First-principles data

With PBEsol+D3, we obtain for CdS$_6$Zn$_5$ (space group P3m1) ((0001)-plane biaxial strain: +3%, cell clamped out of plane) a hole effective mass (harmonic mean over directions) of 0.524 m0. Calculations on ClNa$_3$O (space group Pm$\bar{3}$m) ((111)-plane biaxial strain: -1%) with TASK yield a hole effective mass (harmonic mean over directions) of 3.094 m0. With DFT-r2SCAN, we obtain for Ba$_2$O$_6$TiZr (space group P4/mmm) (+2% strain along the [100] axis, no transverse cell relaxation) (remark: doubtful) a hole effective mass (harmonic mean over directions) of 1.372 m0. With DFT-r2SCAN, we obtain for Cl$_4$Cs$_6$O (space group R$\bar{3}$c) (+1% axial strain in the [0001] direction) (remark: doubtful) a hole effective mass (harmonic mean over directions) of 6.664 m0. Calculations on Br$_4$CuIn (space group C2/m) with GLLB-SC (remark: doubtful) yield a hole effective mass (harmonic mean over directions) of 1.685 m0. Calculations on W2MoS6 (space group Cm) with GFN1-xTB (tight binding) yield a hole effective mass (harmonic mean over directions) of 0.686 m0. Calculations on tetragonal SrTiO3 (space group I4/mcm) (+1.5% shear strain between [110] and [001]) with DFT-PBEsol (remark: doubtful) yield a hole effective mass (harmonic mean over directions) of 1.479 m0. With DFT (LDA), we obtain for Al$_2$N$_4$ScY (space group C2/m) a hole effective mass (harmonic mean over directions) of 0.476 m0. With TPSS, we obtain for CdO$_8$W$_2$Zn (space group P2) (remark: doubtful) a hole effective mass (harmonic mean over directions) of 1.062 m0. Calculations on AlAsGa$_4$PSb$_3$ (space group Cm) with DFT-r2SCAN yield a hole effective mass (harmonic mean over directions) of 0.127 m0. Calculations on ordered Bi$_2$Se$_{0.5}$S$_{2.5}$ (space group P2$_1$/m) with DFT-PBEsol (remark: doubtful) yield a hole effective mass (harmonic mean over directions) of 0.949 m0. Calculations on ZnSnF6 (space group Pm) (-1% biaxial strain in the (100) plane) with PBE+D3(BJ) (remark: doubtful) yield a hole effective mass (harmonic mean over directions) of 7.323 m0.